Formula, System, Theory, Remark, Result
a-InZnO (In:Zn = 5:1), "O atom (neighbours Zn at 1.97 Å (which has 4 O), In at 2.10 Å (5 O), Zn at 2.10 Å (4 O), In at 2.33 Å (6 O); 1.61 Å from the defect) at an O vacancy (charge +2; the missing O was bonded to 1 In and 2 Zn; nearest metals Zn at 2.0 Å, Zn at 2.1 Å, In at 2.3 Å, Zn at 3.2 Å and In at 3.6 Å), spectral broadening 1 eV, measured ZnO peak used as the energy calibration standard", r²SCAN with a full core hole, such values missed their lab check; a learned potential made the glass, "photon energy at which the O K-edge absorption cross section first reaches 0.25 Mb 531.38 eV; O K-edge XAS intensity-weighted average energy (IWAE, 528–548 eV) 538.36 eV; O K-edge XAS peak position (1st of 2 peaks) 533.2 eV; O K-edge photoabsorption peak location (no. 2 of 2) 541.0 eV"
tetragonal SrTiO₃, "vanadium substituting for titanium, charge -1, spin 1, about C1 symmetry, nucleus: O with 1 Ti at 1.85 Å, 1 V at 2.02 Å and 3 Sr at 2.64 to 2.76 Å, 2.02 Å from the atom with the most spin", HSE06, some of the distortion may be the host's own, a_iso(¹⁷O) 3.95 MHz; electron–nuclear dipolar coupling constant T for ¹⁷O (A∥ = A_iso + 2T) 0.53 MHz; eQV_zz/h at the ¹⁷O nucleus -1.05 MHz; asymmetry parameter η 0.12; Voronoi spin population of the atom 0.028 electrons; spin-up minus spin-down s occupation in the atom's PAW sphere -0.001 electrons